Mg2Rh3Sb (space group Cmmm)
functional: DFT (r2SCAN)
volume-normalized absorption cross section of a small nanosphere in water (400–700 nm): 18 μm²/μm³
volume-normalized absorption cross section of a small nanosphere in water (700–1350 nm): 6.4 μm²/μm³

Sr2MgIn8 (space group P4/mmm, tetragonal)
functional: DFT (r2SCAN)
volume-normalized absorption cross section of a small nanosphere in water (400–700 nm): 12 μm²/μm³
volume-normalized absorption cross section of a small nanosphere in water (700–1350 nm): 2.2 μm²/μm³